Simulation summary

RhCo (R-3m), (11-20) surface, 5.2 Å film
functional: DFT-PBEsol
net magnetic moment μ: 1.39 Bohr magnetons per atom

MgO (Fm-3m), (001) surface, 8.5 Å film
functional: DFT-PBE
γ_surf: 0.89 J m-2
experiment: surface energy 1.2 J/m² ((001) face, extrapolated to 0 K, cleavage or contact angle)

intermetallic NiAl (#166), (11-20)-oriented surface, 5.5 Å thick film
functional: EAM (force field)
γ_surf: 1.74 J m-2

lithium oxide (Li2O) (#225)
functional: DFT-r2SCAN
remark: doubtful: it includes the strain energy of another functional's geometry
ΔEf: -1.94 eV atom⁻¹
experiment: formation enthalpy -597.9 kJ/mol (cubic, 298.15 K)

ordered Hf0.5Ti0.5O2 (#4)
functional: DFT-PBE
theoretical widest DOS gap near the Fermi level EF: 2.528 eV
theoretical ε(lowest unoccupied) − ε(highest occupied): 2.528 eV
experiment: Hf0.5Ti0.5O2 (orthorhombic, Pbcn): optical gap 3.42 eV (film, annealed, indirect allowed transition, XPS Hf:Ti 0.38:0.62, optical absorption)

Al2Ge2S5 (#164), freestanding sheet, 1L nanosheet
functional: vdW-DF-C09
conduction band minimum below the vacuum level: 5.36 eV

ordered In0.75Al0.25P (#156), (11-20)-oriented surface, 4.1 Å thick film
functional: DFT-PBEsol
ionization potential: 5.71 eV

rock-salt AgCl (Fm-3m), neutral Cl vacancy, 32-atom cell, Ag-rich
functional: DFT-r2SCAN
defect formation enthalpy ΔHf: 0.96 eV

RuPdSi4 (R-3m), (11-20) surface, 4.0 Å film
functional: DFT-PBEsol
γ_surf: 1.28 J m-2

tin platinum selenide (SnPtSe4) (#12), freestanding sheet, layer count 2
functional: rev-vdW-DF2
harmonic mean of the directional hole effective masses: 0.408 m_0

Al2CTe (#160)
functional: PET-MAD-S 1.6 (machine-learned potential)
remark: without LO-TO splitting
maximum zone-center phonon frequency (no LO-TO splitting): 709 1/cm

ordered InAs0.5P0.5 (#115)
functional: DFT-r2SCAN
bulk modulus B: 63 GPa

Bi3SbTe6, neutral point defect Sb(Bi) (site 3 of 3) in a sheet, 20-atom host supercell
functional: HSE06@PBE
theoretical ε(lowest unoccupied) − ε(highest occupied): 1.154 eV

Hf2Mn (Fd-3m), neutral Hf vacancy (14-fold site), 24-atom cell
functional: DFT-PBEsol
near-Fermi-level density of states (DOS, window half-width ≈ 0.4 eV): 1.026 states/eV per atom
spin polarisation near the Fermi level: -11.10 %
total spin moment per cell: 4.371 μB
maximum local spin moment: 1.519 μB

Al2InN2P (#156)
functional: AM05
near-Fermi-level density of states (DOS, window half-width ≈ 0.2 eV): 0.067 states/eV per atom

AlAs2Ga2Sb (#44), (010)-oriented surface, 8.3 Å thick film
functional: PBE+D3(BJ)
conduction band minimum below the vacuum level: 4.01 eV